{"formula": "CaCo3Ir4O12", "sg": "No. 204", "xc": "r2SCAN", "maximum local spin moment [μB]": 2.270}